At the DFT-PBEsol level, Nb2Ge (niobium germanide) (space group I4/mmm) shows a θ_D from elastic constants of 422.1 K.
According to DFT-PBEsol, MgSn4N5 (space group Immm) has a θ_D from elastic constants of 427.6 K.